vdW-DF-C09 gives Hf4Zr2C5N [#8] (remark: doubtful: it includes the strain energy of another functional's geometry) a formation energy referenced to the C2/m phases of Hf2ZrN3 and Hf2ZrC3 of -31.86 meV atom⁻¹.